Calculated properties

Q: What does r2SCAN meta-GGA give for a $\mathrm{V_{Ga}}^{0}$ center (site 1 of 6) in Ga$_6$PAs$_4$Sb (space group Cm) (36-atom simulation cell)?
A: The computed HOMO-LUMO gap is 0.000 eV.

Q: What does HSE06 hybrid DFT give for a $\mathrm{Pb_{Hf}}$ center (site 1 of 3) in Hf$_5$Zr$_2$N$_7$ (space group I4/mmm) (20% Pb substitution)?
A: The average DOS within approximately ±0.4 eV of the Fermi level is 0.195 states/eV per atom.

Q: What does M11 give for Sb substituting for S in Mg4STe3 (space group Pmn21) (1 in 4) (remark: doubtful)?
A: The computed widest gap in the density of states around E$_F$ is 5.150 eV.

Task: estimate the GGA-PBEsol result for a $\mathrm{Mo_{Ta}}$ center in double perovskite Ba$_2$LuTaO$_6$ (1/4 substitution).
Answer: substitution energy E$_{sub}$ 3.83 eV

Q: What does HSE06 hybrid DFT give for Ti substituting for Sc in ScAlO3 perovskite (space group Pnma) (1 in 8) (remark: doubtful: it includes the strain energy of another functional's geometry)?
A: The substitution energy E$_{sub}$ is 1.98 eV.

Task: estimate the MS-PBEl result for ZrAl2Si (space group I4/mmm).
Answer: formation energy -0.45 eV/atom

Q: What does BLYP give for a $\mathrm{Pb_{Sb}}$ center in Cu$_4$InSb (space group F$\bar{4}$3m) (1/4 substitution)?
A: The computed HOMO-LUMO gap is 0.000 eV.

Task: estimate the r2SCAN meta-GGA result for the (100) surface of BaMgAg (space group I4/mmm) (11.8 Å thick).
Answer: average DOS within approximately ±0.2 eV of the Fermi level 0.695 states/eV per atom

Task: estimate the WC result for the (110) surface of TiNiZnIn (space group F$\bar{4}$3m) (4.4 Å thick).
Answer: E$_{surf}$ 1.48 J/m^2

Task: estimate the GGA-PBEsol result for Sr$_2$Bi$_2$O$_2$S$_3$ (space group C2/m).
Answer: electron band mass 0.40 m_0

Task: estimate the SevenNet-0+D3(BJ) (machine-learned potential) result for Na$_2$PdCl$_6$ (space group R$\bar{3}$) (remark: without LO-TO splitting).
Answer: highest phonon wavenumber at q = 0 (without LO–TO splitting) 317 1/cm

Task: estimate the HSE06 hybrid DFT result for a $\mathrm{Cr_{Mo}}$ center in Ti$_2$WMoTe$_8$ (space group Pmm2) (1/4 substitution) (remark: doubtful: it includes the strain energy of another functional's geometry).
Answer: substitution energy E$_{sub}$ -0.56 eV

Q: What does r2SCAN meta-GGA give for a $\mathrm{Mg_{Co}}$ center in Co$_2$HfSi$_2$ (space group I4/mmm) (1/10 substitution)?
A: The substitution energy E$_{sub}$ is 2.38 eV.

Task: estimate the HSE06 hybrid DFT result for the (100) surface of Cu$_2$GeSe$_2$Te (space group Imm2) (8.1 Å thick).
Answer: computed minimum direct band gap 0.625 eV

Q: What does r2SCAN meta-GGA give for HfZr4Zn5 (space group P4/mmm)?
A: The cell length a is 3.312 angstrom, the c-axis length is 16.59 angstrom, the mass density is 7.941 g cm⁻³, the ⟨d$_{NN}$⟩ is 2.863 angstrom and the shortest interatomic contact is 2.836 angstrom.

Q: What does HSE06 hybrid DFT give for Pd4AuSnAs2 (space group Immm)?
A: The cell volume per atom is 17.0 Å^3/atom.

Task: estimate the HISS result for the (110) surface of CuBO$_2$ (space group I$\bar{4}$2d) (15.2 Å thick) (remark: doubtful: it includes the strain energy of another functional's geometry).
Answer: E$_{surf}$ 0.51 J/m^2

Task: estimate the HSE06 hybrid DFT result for a neutral Ta vacancy (site 4 of 5) in Ta7Mo (space group Pmmm) (32-atom cell, Mo-rich) (remark: doubtful: it includes the strain energy of another functional's geometry).
Answer: defect formation enthalpy ΔH$_f$ 3.87 eV

Task: estimate the DFT-LDA result for a $\mathrm{As_{S}}$ center (site 3 of 3) in a sheet of In$_2$S$_3$ (1/12 substitution) (remark: doubtful).
Answer: conduction band minimum below the vacuum level 5.65 eV

Q: What does r2SCAN+SOC give for the (110) surface of Pd4In3Al (space group P4/mmm) (11.1 Å film)?
A: The average DOS within approximately ±0.2 eV of the Fermi level is 0.364 states/eV per atom.

Q: What does HSE06 hybrid DFT give for CsAuZnSe$_2$ (space group C2/m)?
A: The computed widest gap in the density of states around E$_F$ is 2.748 eV and the computed HOMO-LUMO gap is 2.748 eV.

Q: What does HSE06 hybrid DFT give for the (100) surface of CsCdAs (space group P4/nmm) (9.2 Å thick)?
A: The computed E$_{gap}$ is 0.86 eV.

Task: estimate the SevenNet-l3i5 (machine-learned potential) result for a neutral As vacancy (next to 1 B) in Ga2B4As3Sb3 (space group P3m1) (36-atom cell, from the pure elements).
Answer: defect formation enthalpy ΔH$_f$ 1.34 eV

Task: estimate the PET-MAD-S 1.6 (machine-learned potential) result for the (11$\bar{2}$0) surface of TiTa$_2$Ru$_4$Al (space group R$\bar{3}$m) (10.9 Å thick).
Answer: E$_{surf}$ 2.52 J/m^2